alpha-quartz silicon(IV) oxide in P3_221, defect pair of carbon at the oxygen position and carbon at the oxygen position, charge +1, spin 1/2, about C1 symmetry, nucleus: O with 2 Si at 1.57 to 1.64 Å, 2.98 Å from the atom with the most spin | DD-PBE0 on HSE06 geometries (remark: this charge is never the stable one) | ¹⁷O isotropic hyperfine coupling constant -4.35 MHz | anisotropic part b of the ¹⁷O hyperfine interaction (A∥ = a_iso + 2b) -5.87 MHz | electric quadrupole interaction constant eQV_zz/h of O-17 -5.29 MHz | net unpaired spin inside the atomic Voronoi polyhedron 0.030 electrons
Ge4Se3S in P-1, boron at the sulfur position, ordered phase of the alloy | HSE06 | ZPL energy for electron capture by the -1 charge state 0.76 eV | relaxation energy E_rel (electron capture, initial charge -1) 0.21 eV | ⟨ħω⟩ (e⁻ capture, initial q = -1) 30 meV | lower-bound estimate of the Huang–Rhys parameter S for electron trapping in charge state -1 7.2 | classical activation energy for non-radiative electron capture by a centre of charge -1 0.35 eV | Eem (radiative e⁻ capture, initial charge -1) 0.55 eV
amorphous InGaZnO4 (cooled at 270 K/ps), O atom (bonded to 1 In, 1 Ga and 2 Zn; 3.57 Å from the defect) at interstitial H (charge -1; as a hydroxyl; nearest metals Ga at 2.3 Å, Ga at 2.3 Å, Zn at 2.4 Å, Zn at 2.5 Å and In at 3.2 Å) | LAK on r²SCAN geometries (remark: such values missed their lab check; a learned potential made the glass; metals trap two of the electrons, and in HSE06 such forms are almost never as stable as charge +1; includes a lasting rearrangement of the glass) | ¹⁷O quadrupolar coupling constant C_Q 1.43 MHz
clean (110) facet of W, inhibitor layer of methanethiol (bound by MeSH → CH3S* + ½ H2), 1.48 nm² supercell | optB88-vdW//r²SCAN+rVV10 (remark: r2SCAN+rVV10 missed its lab check on layers' densities and losses; its electronic state is in doubt) | stepwise reaction energy per added molecule for a coverage increase from 0 to 0.7 molecules/nm² -2.31 eV | stepwise reaction energy per added molecule for a coverage increase from 0.7 to 1.3 molecules/nm² -2.27 eV | stepwise reaction energy per added molecule for a coverage increase from 1.3 to 2 molecules/nm² -2.27 eV | stepwise reaction energy per added molecule for a coverage increase from 2 to 2.7 molecules/nm² -2.27 eV | stepwise reaction energy per added molecule for a coverage increase from 2.7 to 4 molecules/nm² -2.21 eV | stepwise reaction energy per added molecule for a coverage increase from 4 to 4.7 molecules/nm² -2.04 eV
Mo on W's site beside O on Se's site in free-standing monolayer 2H-WSe2 | r²SCAN+rVV10 (remark: not checked against measurements) | E_bind (isolated defects minus complex) for neutral pair from neutral constituents -0.06 eV
gas-phase reaction Ru(C6H6)(chd) + Si(O)(OSiH3)3 → Ru(cyclo[CH2CHCHCHCHCH])(C6H6) + Si(OH)(OSiH3)3, second reactant: a molecular model of a non-bridging oxygen, which is an Si-O radical; surface modeled: silica; chd: 1,3-cyclohexadiene | PBE0-D3(BJ)//ωB97X-D3(BJ) (remark: not checked against measurements) | enthalpy change from reactants to products at 298 K -146.5 kJ mol⁻¹
the gas-phase ion-pair formation e⁻ + SnClI2 → SnI2⁺ (rearranged) + Cl⁻ + e⁻ | ωB97M-V//ωB97X-D3(BJ) (remark: not checked against measurements) | thermochemical onset at 0 K 7.29 eV
P21/c monoclinic phase of ZrO2 with Sc dopants at 6.25% of cation sites and charge-neutralizing O vacancies at 1.56% of sites, epitaxial constraint: polar phase (001), biaxial strain 0%, orientation of lowest energy for this phase, 1 SQS, Zr30Sc2O63 | r²SCAN+rVV10 | effective coordination number around Sc 6.2 | d_mean(Sc), bond length 2.128 Å | effective coordination number around Zr 6.6 | d_mean(Zr), bond length 2.137 Å | effective coordination number around O 3.4 | d_mean(O), bond length 2.137 Å
amorphous Ta2O5 surface bearing 4.7 OH groups per nm², reaction O-H* + MoO2Cl2 → O-MoOCl2(OH)*, 1.27 nm² supercell | rev-vdW-DF2//r²SCAN+rVV10 (remark: r2SCAN+rVV10 missed its lab check on barriers; a lower path may exist; a proton moves first, over the path's highest saddle; includes a surface proton's move; one patch of a glass that a learned potential made; other bonds change too; the slab has a lower form) | activation barrier from the adsorbed state 0.11 eV
Mo(HBr)N adsorbed on Mo/N-terminated β-Mo2N(001) | optB88-vdW//rev-vdW-DF2 (remark: the same calculation in rev-vdW-DF2 missed its lab check) | ΔEf [Mo(s), HBr(g), NH3(g), H2(g) reference] 0.39 eV
beta-gallium sesquioxide, manganese at the gallium position, Wyckoff letter i, multiplicity 4, first shell of 6 O, mean neighbour distance 2.00 Å, atoms exchanged with the pure elements | rev-vdW-DF2 with HSE06 band edges (remark: not checked against measurements) | formation energy with the Fermi level at midgap -0.20 eV | lowest-formation-energy charge state at midgap 1 e
the reaction Ir(acac)3(g) + 6 HCHO(g) → Ir(s) + 9/2 C2H4(g) + 12 CO(g) + 15/2 H2(g), acac: acetylacetonate | RPBE//rev-vdW-DF2 (remark: this method missed its lab check, putting depositions too far uphill) | ZPE-uncorrected reaction energy (electronic energies only) 9.11 eV | reaction free energy at 200 °C with each gas at 1 bar -4.89 eV | reaction free energy at 300 °C with each gas at 1 bar -7.35 eV | reaction free energy at 400 °C with each gas at 1 bar -9.82 eV
amorphous Ga-Zn-O with Ga:Zn = 1:5, O atom (neighbours Ga at 1.82 Å (which has 4 O), Zn at 1.95 Å (3 O), Zn at 1.99 Å (4 O); 2.47 Å from the defect) at an O vacancy (charge +1; the missing O was bonded to 1 Ga and 3 Zn; nearest metals Zn at 1.4 Å, Zn at 2.1 Å, Zn at 2.2 Å, Ga at 2.3 Å and Zn at 3.4 Å) | r2SCAN (remark: not checked against measurements; a learned potential made the glass; this form is never the stable one in HSE06) | A_iso(¹⁷O) -29.4 MHz | ¹⁷O hyperfine principal value (smallest in magnitude) -21.9 MHz | ¹⁷O hyperfine tensor eigenvalue of second-largest magnitude -22.0 MHz | largest-magnitude principal value of the ¹⁷O hyperfine tensor -44.2 MHz
amorphous SiO2 capacitor with TiN(001) electrodes and 1.7 excess O atoms per nm², O atom (bonded to 2 Si at 1.62 to 1.71 Å with an angle of 96°; 2.6 Å from the defect's centre; 3.8 Å into the amorphous SiO2 from the electrode's outer plane) at interstitial O (2.0 Å into the amorphous SiO2 from the electrode's outer plane) in a stack | LAK ΔSCF on r²SCAN geometries (remark: atoms' shifts narrowly missed their lab check; one small model of the interface; the shift's zero is unsure by a few tenths of an eV) | O 1s core-level shift relative to the mean binding energy 3 to 5.5 Å from the metal in defect-free amorphous SiO2 -1.42 eV
[Pd(NH3)(OH)(H2O)2]⁺(aq), singlet with a square-planar ligand arrangement | ωB97M-V/SMD//B3LYP-D4 with 12 explicit outer waters | sum of IAO charges on the outer-shell water molecules 0.19 e
Ir(C2H4)2Cp adsorbed on Al/Ir-terminated IrAl(110) | optB88-vdW//rev-vdW-DF2 (remark: the same calculation in rev-vdW-DF2 missed its lab check on binding energies) | harmonic ΔG_ads at 200 °C, 10 Pa 0.64 eV | harmonic ΔG_ads at 300 °C, 10 Pa 0.92 eV | harmonic ΔG_ads at 400 °C, 10 Pa 1.18 eV
gas-phase dissociation Ir(iPr-amd)(CO)2 → Ir(CO)2 + iPr-amd, iPr-amd: N,N'-diisopropylacetamidinato | r²SCAN-D4//ωB97X-D3(BJ) (remark: not checked against measurements) | bond strength (BDE, 0 K) 4.52 eV
Na substituted at the Ta position in non-crystalline Ta36Si14N50, mean across local environments, one per site | RPBE on r²SCAN geometries (remark: not checked against measurements; a learned potential made the glass; only 1 site gave a value) | substitutional formation energy referenced to bulk Na and bulk Ta 1.02 eV
electron-impact ion-pair formation from gas-phase HfF2Cl giving HfFCl⁺ and F⁻ | CCSD(T)//ωB97X-D3(BJ) (remark: not checked against measurements) | thermochemical onset at 0 K 11.04 eV
clean (0001) facet of Co, reaction Ru(EtCp)2 → Ru(EtCp)* + EtCp* (Ru(EtCp)2 = bis(ethylcyclopentadienyl)ruthenium) at a full inhibitor layer of bis(dimethylamino)dimethylsilane (bound by SiMe2(NMe2)2 → SiC6H17N2* + ½ H2; 0.7 per nm²), surface cell area 1.47 nm², p = 10 Pa | transition-state theory on optB88-vdW//r²SCAN+rVV10 (remark: not checked against measurements; from a constrained structure, not a true saddle; the inhibitors move aside, over an unknown barrier; with estimated vibrations) | log10 of the net rate per site in s⁻¹ at 150 °C, ignoring competing reactions 4.2 | log10 of the net rate per site in s⁻¹ at 250 °C, ignoring competing reactions 4.1 | log10 of the net rate per site in s⁻¹ at 350 °C, ignoring competing reactions 3.6
reaction Rh(MeCp)* → Rh* + (MeCp)* on Rh(111) | RPBE//rev-vdW-DF2 (remark: this method puts whole depositions too far uphill) | surface reaction energy ΔE, each adsorbate in its own cell 0.83 eV
TiO2:Mg (rutile, 1 Mg_Ti + 1 V_O in 8 f.u.), lowest-energy config. found, fully strained (101) epi film on MoO2, SG P1 | PBEsol (remark: not checked against measurements; for one orientation of the dopants) | lowest zone-center optical phonon frequency of the 23-atom cell without LO-TO splitting 70 cm-1 | maximum zone-center optical frequency ω_max for the 23-atom cell excluding LO-TO splitting 858 cm-1
gaseous W(tBu)F5⁻, doublet, anion of: (tert-butyl)pentafluorotungsten | ωB97X-D3(BJ) | lowest spin population on an individual fluorine atom from Hirshfeld analysis 0.00 | highest Hirshfeld atomic spin density on any F atom 0.07
clean (-111) surface of monoclinic HfO2, ordered monolayer of the thiol C12H23F3S (R-SH → RS* + H*, R = 12,12,12-trifluorododecyl, H* on a surface anion), 2.29 molecules per square nanometre, with 1 in the computational cell | rev-vdW-DF2 (remark: this kind of calculation missed its lab check; such changes were mostly too negative) | ΔΦ (vacuum level shift, no band bending) -0.44 eV
thin melt-quenched SiO2 film on fcc Ir(100), 38×10¹⁴ atoms/cm² in the layer, 2-sample average, 118 Å² lateral cell | r2SCAN (remark: a learned potential made the layer) | avg. Ir-O bond length, deposit–substrate 2.08 Å | avg. Ir-Si bond length, deposit–substrate 2.51 Å
clean (0001) facet of Ru, reaction HfCp(NMe2)3 → C11H22HfN3* + H* (by C-H scission; HfCp(NMe2)3 = (cyclopentadienyl)tris(dimethylamido)hafnium) at a full inhibitor layer of diethyl sulfide (bound by Et2S → C2H5S* + C2H5*; 2.5 per nm²), 1.57 nm² supercell | optB88-vdW//r²SCAN+rVV10 (remark: not checked against measurements; the inhibitors move aside, over an unknown barrier) | ΔEr for forming the adsorbed products from the non-interacting reactants -0.07 eV
amorphous Si3N4 with 4.3 NH2 and 4.3 NH per nm², reaction N-H* + RuCpEt(CO)2 → N-RuEt(CO)2* + CpH (RuCpEt(CO)2 = dicarbonyl(cyclopentadienyl)(ethyl)ruthenium) at a full inhibitor layer of acetic acid (bound by AcOH + NH2* → C2H3O2* + NH3; 4.3 per nm²), less one molecule per cell,, 1.16 nm² cell, gas at 10 Pa | transition-state theory on optB88-vdW//r²SCAN+rVV10 (remark: not checked against measurements; its edge-sharing tetrahedra may be unusually reactive; one patch of a glass that a learned potential made; the slab has a lower form; with estimated vibrations) | log10 of the net rate per site in s⁻¹ at 150 °C, ignoring competing reactions -17.4 | log10 of the net rate per site in s⁻¹ at 250 °C, ignoring competing reactions -14.4 | log10 of the net rate per site in s⁻¹ at 350 °C, ignoring competing reactions -12.4
[SbF3(OH)]⁻ anion in water, seesaw geometry, singlet state | B3LYP-D4/C-PCM with no outer waters | harmonic frequency of the highest-energy normal mode 3763 cm-1
diamond cubic elemental silicon in Fd-3m, defect pair of the sodium interstitial and a substitutional platinum dopant, total spin moment of 0 μB in the +1 charge state and 1 μB in the 0 charge state | r2SCAN (remark: the spin is unsure; such energies were too low in their lab check) | classical (Franck-Condon) emission energy for radiative electron capture at charge +1 0.31 eV | vertical excitation energy from the defect level to the CBM, initial charge state 0 0.55 eV | vertical photoluminescence energy for hole capture at charge 0 0.22 eV | vertical photoionization energy for hole emission from charge state +1 0.46 eV
bare TiN(100), reaction RuO4 → RuO3* + O* at a full inhibitor layer of pivalic acid (bound by tBuCOOH → C5H9O2* + ½ H2; 3.9 per nm²), 1.78 nm² cell, gas at 10 Pa | transition-state theory on r²SCAN+rVV10 (remark: not checked against measurements; each molecule is taken to wait as the bound ion; from a constrained structure, not a true saddle; the reference layer relaxed to a lower form; the top may be a constrained point on the way into the layer; with estimated vibrations) | base-10 logarithm of the reverse rate coefficient in s⁻¹ at 250 °C -23.0 | log10 of the reaction probability at 250 °C -6.1
bare bixbyite In2O3(111), reaction InCl3(CO)* + CO(g) → InCl3(CO)2* at a top In atom (originally bonded to 5 O), 1.78 nm² cell | rev-vdW-DF2//r²SCAN+rVV10 (remark: not checked against measurements; a state may be metastable) | ligand-uptake reaction energy -0.20 eV
GaN(0001) after 7.6 HCl per nm² adsorb on a surface having three Ga–OH and one Ga–H2O per four top-layer Ga atoms, 1.05 nm² surface cell | r²SCAN+rVV10 (remark: a rebuilt layer, which a real surface needn't reach; the polar slab has an unscreened field; the starting surface has a lower form) | mean net Bader charge before modification, lifted surface O atoms bonded to 1 added H atoms -1.26 e | mean Bader charge after the modification, lifted surface O bonded to 1 H of the added atoms -1.22 e